Simulation summary

Q: What does RPBE on r2SCAN geometries give for W migration by the vacancy mechanism in Ta2N (space group P-31m) (on Ta's site, paired with a vacancy of Ta, rich limits set by the pure elements or spontaneous vacancies, ignoring other compounds) (remark: the same calculation in r2SCAN missed its lab check; diffusion in real samples may be far faster)?
A: The Q with thermal equilibrium vacancies (Ta-rich limit) is 5.53 eV and the Q with thermal equilibrium vacancies (N-rich limit) is 4.36 eV.

Q: What does PBE0-D3(BJ)/SMD//B3LYP-D4 with no outer waters give for the aqueous conversion of [Zn(C6H4N3)(H2O)5]⁺ (octahedral, singlet, ligand bound by 1 ring N) to [Zn(C6H4N3)(H2O)4]⁺ (trigonal bipyramidal, singlet, ligand bound by 1 ring N) (balanced by liquid water; ligand, in any protonation state: benzotriazole) (remark: not checked against measurements)?
A: The change in standard Gibbs free energy at 25 °C is 0.9 kJ mol⁻¹.

Task: estimate the RPBE-D3//r2SCAN+rVV10 result for Ni(CO)4/hydroxylated α-Al2O3(0001), bridging OH density 15.3 nm⁻² (undissociated, 0.73 molecules/nm²) (remark: not checked against measurements).
Answer: binding energy to the surface (negative if bound) -0.53 eV

Task: estimate the r2SCAN+rVV10 result for SiH4 on clean β-Ga2O3(010) (undissociated, 0.73 molecules/nm²) (remark: partly dissociated, with a bond stretched by over 18%; the surface is metastable, as it has a lower form; at best metastable, as a reacted form is lower in r2SCAN+rVV10).
Answer: surface deformation energy 1.52 eV, E(adsorbate in adsorbed geometry) − E(relaxed free adsorbate) 2.87 eV, E_int between the deformed adsorbate and surface -5.93 eV, nonlocal vdW term of the adsorption energy -0.24 eV, zero-point vibrational energy difference upon adsorption 0.09 eV and highest harmonic vibrational frequency of the adsorbate 2127 cm⁻¹

Q: What does r2SCAN on r2SCAN+rVV10 geometries give for a surface O atom (bonded to 2 Hf, and to Zn of the adsorbate; level with the adsorbate-free surface's top heavy atom) beside intact adsorbed ZnEt2 on bare (-111) surface of monoclinic HfO2 (0.76 nm⁻² coverage)?
A: The O Bader charge (ground state) is -1.26 e and the O Bader charge (core-hole state, incl. hole charge) is -0.77 e.

Q: What does ωB97M-V//ωB97X-D3(BJ) give for the gas-phase dissociation HfCl4(PMe3)⁻ → HfCl3(PMe3)⁻ + Cl (remark: not checked against measurements; a ground state's spin is unsure)?
A: The energy change on dissociation at 0 K is 5.28 eV.

Task: estimate the PBE0-D3(BJ) on r2SCAN+rVV10 geometries result for the reaction Si-N + H2S → Si-SH + H-N of one molecule with one Si-N bond in non-crystalline Si3N4 (attack on the Si of one SiN4 unit, at a 1.65 Å bond selected for a low-lying TS and product, leaving N shared by 3 Si at 118° and 132° to that bond) (remark: a learned potential made the glass; the molecule splits at another bond first; the attacked bond doesn't fully break).
Answer: calculated zone-centre energy gap of the cell at the product geometry 4.80 eV

Q: What does binary-encounter-Bethe (BEB) theory on Hartree-Fock orbitals with an ωB97M-V threshold give for gaseous Hf(NH2)(NMe2)2 (name: amidobis(dimethylamido)hafnium) (remark: not checked against measurements; Hartree-Fock's electronic state may differ from DFT's)?
A: The total electron impact ionisation cross-section at 50 eV is 21.9 Å², the total electron impact ionisation cross-section at 70 eV is 23.1 Å², the total electron impact ionisation cross-section at 100 eV is 22.4 Å², the total electron impact ionisation cross-section at 200 eV is 17.8 Å², the total electron impact ionisation cross-section at 500 eV is 10.4 Å² and the total electron impact ionisation cross-section at 1000 eV is 6.31 Å².

Task: estimate the r2SCAN+rVV10 result for HF on fluorinated bixbyite In2O3(111) (3.4 bridging F/nm²) (undissociated, 0.56 molecules/nm²) (remark: partly dissociated, with a bond stretched by over 18%; at best metastable, as a reacted form is lower in r2SCAN+rVV10; a bond of the surface opens).
Answer: Q_Bader(adsorbate), net -0.03 e and adsorption-induced vacuum level shift 0.15 eV

Task: estimate the optB88-vdW//rev-vdW-DF2 result for the reaction Ir(cod)* + O* → Ir(cyclo[CCH2CH2CHCHCH2CH2CH])* + OH* on Ir(211) (cod: 1,5-cyclooctadiene) (remark: this method puts whole depositions too far uphill).
Answer: ΔE_rxn (species adsorbed separately) -0.27 eV

Task: estimate the ωB97M-V//ωB97X-D3(BJ) result for the gas-phase ion-pair formation e⁻ + MoCp2Me → MoCp2⁺ + CH3⁻ + e⁻ (remark: not checked against measurements).
Answer: reaction threshold energy from thermochemistry at 0 K 7.60 eV

Task: estimate the scalar-relativistic LDA result for an isolated pair of neutral Br and W atoms (lowest electronic state found, classical scattering by the repulsive part of the potential, by centre-of-mass energy) (remark: not checked against measurements).
Answer: transport cross-section σtr at E = 100 eV 4.83 Å², transport cross-section σtr at E = 300 eV 3.12 Å², transport cross-section σtr at E = 1000 eV 1.75 Å² and transport cross-section σtr at E = 3000 eV 0.980 Å²

Q: What does r²SCAN give for an In atom (with a share of the trapped electrons; neighbours O at 2.15, 2.25, 2.31 and 2.47 Å; nearest metal In at 3.02 Å; 2.59 Å from the defect) at interstitial H (charge -1; as a hydroxyl; nearest metals Zn at 2.3 Å, In at 2.5 Å, In at 2.6 Å, In at 2.7 Å and In at 2.9 Å) in melt-quenched amorphous InGaZnO4 (quench rate 270 K/ps) (remark: such values missed their lab check, which had only other elements; a learned potential made the glass; metals trap two of the electrons, and in HSE06 such forms are almost never as stable as charge +1)?
A: The ¹¹⁵In quadrupolar coupling constant C_Q is -254 MHz and the asymmetry parameter of the nuclear quadrupole interaction is 0.46.

Q: What does B2GP-PLYP-D3(BJ)//ωB97X-D3(BJ) give for the gas-phase dissociative electron attachment e⁻ + ZrCp2Cl → ZrCpCl⁻ + Cp (remark: not checked against measurements; a ground state's spin is unsure)?
A: The reaction threshold energy from thermochemistry at 0 K is 3.98 eV.

Task: estimate the PW6B95-D3(BJ)//ωB97X-D3(BJ) result for the gas-phase addition MoO2Cl2 + BH3 → MoH(O)(BH2O)Cl2 (remark: not checked against measurements).
Answer: ΔrH(298 K) -85.8 kJ mol⁻¹

Q: What does scalar-relativistic r2SCAN give for a pair of neutral Ne and Al atoms in vacuum (lowest-energy state found, with respect to the isolated atoms) (remark: not checked against measurements)?
A: The interaction energy at a separation of 0.1 Å is 9782.3 eV, the interaction energy at a separation of 0.15 Å is 5085.8 eV, the interaction energy at a separation of 0.2 Å is 3059.7 eV, the interaction energy at a separation of 0.25 Å is 1957.5 eV, the interaction energy at a separation of 0.3 Å is 1298.8 eV and the interaction energy at a separation of 0.35 Å is 891.9 eV.